Computed values

Compound & Case & Method & Remark & Result \\
\hline
coherent epitaxial film of Al₀.₂₅Ga₀.₇₅N on the (0001) surface of GaN & Ga atom (bonded to 3 N at 1.91 to 1.93 Å and 1 O at 2.03 Å; bonded to the added O; 1.0 Å into the GaN from the interface at the Ga face (0001) of GaN) at an N vacancy with added O (charge +1; 1.6 Å into the GaN from the interface at the Ga face (0001) of GaN) in a stack & HSE06 ΔSCF & atoms' shifts narrowly missed their lab check; one small model of the interface; the alloy is an ordered stand-in & Ga 2p core-level shift (CLS) from the mean binding energy inside the GaN in the absence of the defect 0.99 eV \\
strained Si pseudomorphic on Si₀.₇₅Ge₀.₂₅(001) & Si atom (bonded to 4 Si at 2.35 to 2.37 Å; 2.9 Å from the defect's centre; 7.6 Å into the Si0.75Ge0.25 from the interface) at interstitial H (charge -1; 7.7 Å into the Si0.75Ge0.25 from the interface) in a stack & HSE06 ΔSCF & atoms' shifts narrowly missed their lab check; one small model of the interface; the frozen core made Si's shifts 12% too large in test molecules & Si 2p core-level shift (CLS) from the mean binding energy inside the Si₀.₇₅Ge₀.₂₅ in the absence of the defect -0.30 eV \\
W in place of Si at the coincidence-lattice heterointerface of C54 TiSi₂(001) and a graphene bilayer & one solute atom per 0.59 nm², matched at 1:4 surface cells, rotated by 0.1°, graphene strained by -2.8% and -3.4%, with a the shortest axis and c the longest & rev-vdW-DF2 & the same calculation in r2SCAN missed its lab check; an idealized interface, with no sites tried inside the graphene; may depend strongly on the coverage; the fracture surfaces are metastable & Rice-Wang embrittlement energy per solute atom, signed negative for embrittlers and positive for cohesion enhancers, solute ending up on the TiSi₂ fracture surface -0.18 eV \\
SiO2 on Si0.75Ge0.25(110) strained to Si & Si atom (bonded to 1 F at 1.58 Å and 3 O at 1.60 to 1.61 Å; bonded to the added F; 5.9 Å into the amorphous SiO2 from the interface) at an O dangling bond (backed by one Si) with F in place of the O (charge 0; 5.8 Å into the amorphous SiO2 from the interface) in a stack & r2SCAN ΔSCF on HSE06 geometries & atoms' shifts narrowly missed their lab check; one small model of the interface; the frozen core made Si's shifts 12% too large in test molecules; includes this model's interface dipole & Si 2p core-level shift (CLS) from the mean binding energy inside the Si₀.₇₅Ge₀.₂₅ in the absence of the defect 4.35 eV \\
ferroelectric orthorhombic hafnium oxide & aluminum-on-hafnium substitution, net spin 1 μB at charge 0 and 0 μB at charge -1 & DFT (r2SCAN) & the same atoms are lower as another defect; such barriers missed their lab check, and real ones can be far lower & classical electron trapping barrier from configuration-coordinate potential energy curves, defect charge 0 before capture 1.79 eV \\
silicon & substitutional gallium dopant next to a substitutional indium dopant, net spin 0 μB at charge 0 and 1 μB at charge -1 & HISS & such values missed their lab check & free-to-bound emission linewidth at 0 K (electron capture in charge state 0) 0.17 eV; 0 K emission peak width (FWHM) for capture of a VBM hole by the -1 charge state 0.14 eV \\
w-GaN with Mg at 18.8% of the metal sites and charge-balancing vacancies at 6.25% of the N sites & stress-free, one quasi-random Ga39Mg9N45 cell, uniform polarization reversal through the layered hexagonal structure & DFT-LDA & not checked against measurements; a structure has almost no gap, so the k-mesh may be too coarse & ferroelectric switching barrier 311.3 meV per formula unit; E_reversed − E_initial (dopants fixed in place) 4.3 meV per formula unit \\
subsurface interstitial N under the Cu(111) surface & the most weakly bound atom of an adsorbed layer of 5.9 N atoms/nm² (3 per cell), with the others left on the surface, most stable site 2.15 to 4.3 Å deep & rev-vdW-DF2 & this atom moved to a lower site on the surface, so it may no longer be the most weakly bound; a whole plane shifted sideways, so it may depend on the slab's size & height of the nitrogen atom over the uppermost atoms of the pristine surface -2.87 Å; N–Cu NN distance 1.93 Å; minimum separation between this N and the remaining N adatoms 3.78 Å; partial charge on N from Bader analysis -1.10 e \\
α-cristobalite SiO₂(101) surface with 4.9 single silanol groups per nm² & surface O atom (bonded to H and Si, and to Co of the adsorbate; donating an H bond to O; 0.3 Å below the adsorbate-free surface's top heavy atom) beside the adsorbed product of the step Co(CO)3(NO) → Co(CO)2(NO)* + CO, coverage 0.61 per nm² & r2SCAN on r2SCAN+rVV10 geometries & the product may have lower forms & ground-state Bader charge of O -1.47 e; Bader charge on O in the core-hole state, including the charge of the hole -0.90 e \\
the gas-phase dissociative ionization e⁻ + In(SiMe3)Cl2 → InCl2⁺ + SiMe3 + 2 e⁻ & - & CCSD(T)//ωB97X-D3(BJ) & not checked against measurements & thermochemical onset at 0 K 10.99 eV \\
the reactant complex of the gas-phase protolysis MoCp2Cl2 + N2H4 → Mo(NH2NH)CpCl2 + CpH & singlet & r2SCAN-D4//ωB97X-D3(BJ) & not checked against measurements & relative enthalpy at 298 K (vs. separated reactants) -33.7 kJ mol⁻¹ \\
product adduct of the vapor-phase abstraction step NbCl₅ + GeH₃ → NbCl₄ + GeH₃Cl & doublet & PW6B95-D3(BJ)//ωB97X-D3(BJ) & not checked against measurements & relative enthalpy at 298 K (vs. separated reactants) -156.1 kJ mol⁻¹ \\
DB_Si (Si2O back-bond configuration) with added F near the HfSiO₄/Si(001) interface & 0.7 Å into the Si from interface 1, the upper (001) face of Si against HfSiO4 & DFT (r2SCAN) & one site in one model; the site was built around H, so may be tight; a lower structure may be missing; not checked against measurements & passivation reaction energy referenced to molecular F₂ (E_F at Si mid-gap, negative = exothermic) -5.32 eV; reaction energy ΔE of defect + HF → passivated defect + 1/2 H₂ (Fermi level at Si midgap, negative when exothermic) -2.50 eV \\
H_ad on the Al-terminated Al₃Ta(110) slab already carrying 17.9 Ta adatoms per nm² & 1.4 nm² cell & rev-vdW-DF2 & this method missed its lab check on clean surfaces & formation energy relative to H₂(g) -1.12 eV; E_ads − E_ads(clean surface), positive if weaker -1.18 eV \\
tetragonal polymorph of ZrO₂ (P42/nmc) with 3.12% of its cation sites taken by Al and 3.12% by V & stress-free, one quasi-random Zr30AlVO64 cell & DFT (r2SCAN) & the same calculation in r2SCAN+rVV10 missed its lab check & mean static dielectric constant at fixed strain 52.1; minimum principal value of the static relative permittivity tensor at fixed strain 19.5; intermediate principal value of the clamped static dielectric tensor 63.7; ε_max^S (static, largest principal value) 73.0 \\
reaction Al(N(CH3)2)(iPr-amd)* → Al(N(CH3)2)* + iPr-amd* on Al/Cu-terminated θ-CuAl2(101) & iPr-amd: N,N'-diisopropylacetamidinate & r2SCAN+rVV10//rev-vdW-DF2 & this method puts whole depositions too far uphill & reaction energy at infinite separation of the adsorbed species 0.62 eV \\
InCl₂(H₂O)-NH₂ + Br₂ reaction in water (In–N bond oxidation, cluster model of InN) & 3 further explicit waters, etchant at 1 mol/L, multistep oxidation & PBE0-D3(BJ)/SMD//B3LYP-D4 & this method missed its lab check; no saddle was found, so a constrained structure stands in for it; includes the metal's uptake of water; the metal may hold too few waters & Gibbs energy of activation Δ‡G for TS1 measured from the isolated reactants (formation of the N-Br bond, 25 °C) 71.3 kJ mol⁻¹; Gibbs free energy ΔG at 25 °C of the second transition state, in which the Br–Br bond breaks, referenced to infinitely separated reactants 21.6 kJ mol⁻¹ \\
indium zinc oxide (amorphous, 1 In per 5 Zn) & Zn atom (bonded to 4 O; 3.94 Å from the defect) at an O vacancy holding two H (charge +2; as one H on metal and a hydroxyl; the missing O was bonded to 4 Zn; nearest metals Zn at 1.9 Å, Zn at 2.0 Å, Zn at 2.2 Å, Zn at 2.4 Å and Zn at 2.7 Å) & HSE06 on r2SCAN geometries & such values missed their lab check; a learned potential made the glass; the sign means little, as η is near 1 & nuclear quadrupole coupling constant C_Q of ⁶⁷Zn 20.5 MHz \\
the reaction Rh(MeCp)(chd)* → Rh(chd)* + (MeCp)* on Rh(111) precovered with 7.6 CO per nm² & 1.57 nm² cell, chd: 1,3-cyclohexadiene & harmonic transition-state theory on RPBE//rev-vdW-DF2 & any barrier to entering the layer is left out; the saddle is mainly another motion than the bond's breaking; may be too fast, as any rise to the separated fragments isn't counted & log₁₀ of the reaction probability per gas-surface collision at 300 °C, without blocking by the layer -18.0 \\
clean Pt(111) & ordered monolayer of the alkyne C6H10 (R-C≡CH → RCC* + ½ H2, R = butyl), 3.75 molecules per nm², 1 per cell & optB88-vdW on rev-vdW-DF2 geometries & not checked against measurements; noisy by about 0.05 eV & substrate workfunction (WF) before SAM deposition 6.00 eV \\
WF₆ on fluorinated bixbyite Y₂O₃(111) (9.3 F/nm²) & coverage 0.52 per nm², intact & r2SCAN+rVV10 & one of several forms of this termination & minimum F-Y distance between adsorbate F and surface Y 2.32 Å; minimum W-O distance between adsorbate W and surface O 1.85 Å; largest change in W-F bond length on adsorption 0.169 Å \\
sinoite (disilicon dinitride oxide) & fluorine-on-oxygen substitution next to oxygen on the nitrogen site, charge +1, spin 1/2, about C1 symmetry, nucleus: O with 2 Si at 1.60 to 1.63 Å, 3.78 Å from the atom with the most spin & PBEsol on HSE06 geometries & this charge is never the stable one & isotropic part of the ¹⁷O hyperfine tensor -7.09 MHz; electron–nuclear dipolar coupling constant T for ¹⁷O (A∥ = A_iso + 2T) -0.58 MHz; nuclear quadrupole coupling constant of ¹⁷O -4.89 MHz; local spin population from Voronoi analysis 0.004 electrons \\
rutile-phase TiO₂ containing 1 La in place of Ti and 1 Cl in place of O per 16 formula units & lowest arrangement found, stress-free, space group Cm, the ideal rutile cell's axes a ≤ b & r2SCAN+rVV10 & this method missed its lab check; the rutile cell can't hold a distortion that may lower it; functionals disagree on whether it's polar; the cell is polar, so this may be a frozen ferroelectric's response; its symmetry isn't settled; undoped rutile TiO2 comes out much too soft & soft phonon frequency for polarization along a 4 cm-1; soft-mode frequency (E ∥ b) 4 cm-1; polar soft-mode frequency ω_SM along c 76 cm-1; relative contribution of the soft mode to the lattice dielectric constant along a 0.89; ratio of the soft-mode dielectric strength to the ionic permittivity along b 0.89; soft-mode share of the c-axis lattice permittivity 0.34 \\
indium gallium oxide (amorphous, 3 In per 1 Ga) & O atom (of a hydroxyl; neighbours In at 2.15 Å (which has 5 O), In at 2.34 Å (6 O), In at 2.37 Å (6 O); H at 0.975 Å; 0.98 Å from the defect) at interstitial H (charge -1; as a hydroxyl; nearest metals In at 2.5 Å, In at 2.5 Å, In at 2.8 Å, In at 3.0 Å and In at 3.3 Å) & r2SCAN ΔSCF & a learned potential made the glass; it may ionize in a larger cell; metals trap two of the electrons, and in HSE06 such forms are almost never as stable as charge +1; includes a lasting rearrangement of the glass; without the cell's charged background, about 0.2 eV higher per unit of positive charge & E_B(O 1s) − ⟨E_B(O 1s, defect-free film)⟩ 1.56 eV \\
hydroxylated rutile SnO2(110), with 4.7 terminal OH and 4.7 bridging OH per nm² & surface O atom (bonded to H and Sn, and to Ga of the adsorbate; level with the adsorbate-free surface's top heavy atom; one of 2 alike) beside the adsorbed product of the step O-H* + O-GaMe2* → (O)2GaMe* + CH4 (earlier: GaMe3 binds at O-H and loses Me as CH4), coverage 0.78 per nm² & r2SCAN ΔSCF on r2SCAN+rVV10 geometries & its lab check passed, but had no case like this; the product may have lower forms & O 1s binding energy (referenced to the vacuum level of the adsorbate-free surface, calibrated to one measured line) 537.38 eV; O 1s binding energy shift relative to the substrate peak 1.38 eV; initial-state contribution to the O 1s core-level shift relative to the substrate peak 0.35 eV; ΔBE_final(O 1s) vs. substrate peak 1.03 eV \\
CO adsorbed on a fluorinated α-Al₂O₃(0001) surface bearing 5.1 terminal F/nm² and 5.1 bridging F/nm² & coverage 0.73 per nm², intact & ωB97M-V//r2SCAN+rVV10 & not checked against measurements & E_slab+ads − E_slab − E_ads,free -0.34 eV \\
BP:Se (F-43m, N_Se = 6.7×10²⁰ cm⁻³, 1.56% of P sites) & periodic array of neutral dopants, at the undoped r2SCAN lattice, no spin-orbit coupling & DFT (r2SCAN) & the same calculation in HSE06 missed its lab check & calculated E_g(doped) − E_g(undoped), taken between host-like band edges -0.019 eV \\
oxygen vacancy (V_O) in amorphous indium gallium zinc oxide with In:Ga:Zn = 2:1:3 & 27 sampled sites that can trap electrons, Fermi level at the conduction band minimum & DD-PBE0 & a learned potential made the glass; not checked against measurements & fraction of sites with stable charge state 0 56 %; fraction of sites with stable charge state +2 44 % \\
clean (110) facet of GaSb & etch step CH3Cl(g) → CH3 (on 1 Sb) + Cl (on 1 Ga) (CH3Cl breaking its C-Cl bond), 1.58 nm² cell & rev-vdW-DF2//r2SCAN+rVV10 & not checked against measurements & intrinsic activation barrier (referenced to the adsorbed reactants) 0.49 eV; relative TS energy (separated reactants = 0) 0.07 eV; energy barrier for the reverse reaction 1.37 eV; ΔE‡_overall (maximum of E_j − E_i with state j after state i) 0.49 eV \\
Si on C's site near the interface of nitrided SiO2 on the polar faces of 4H-SiC & 3.1 Å into the 4H-SiC from interface 2, the C face, (000-1), of 4H-SiC against nitrided SiO2, at a site bonded to 4 Si & hybrid DFT (HSE06) & one site in one model; this method missed its lab check & E_t − E_v (0/-2), 4H-SiC 2.73 eV; ε(0/-2) relative to the conduction band minimum of 4H-SiC, measured downward 0.41 eV; (0/-2) charge transition level above the VBM of amorphous SiO₂ 5.03 eV; separation between the amorphous SiO₂ conduction-band edge and the 0/-2 trap level, E_C − E_t 2.44 eV \\
otherwise passivated Si(110):H surface & reaction GeCl3* + H* → GeCl2* + HCl(g) (elimination from an adsorbed fragment; the group's Cl leaves with the other site's H, and its Ge atom bonds to that site) at two bonded surface atoms (Ge-GeCl3 and Ge-H), 1.25 nm² cell & r2SCAN+rVV10 & - & length of the new Ge-Ge bond in the product 2.47 Å \\
gas-phase protolysis Ti(CH3)2Cp2 + CH3OH → Ti(CH3O)(CH3)2Cp + CpH & - & PBE0-D3(BJ)//ωB97X-D3(BJ) & the same calculation in ωB97M-V missed its lab check on transition metals' reaction enthalpies & 298 K reaction enthalpy -5.8 kJ mol⁻¹ \\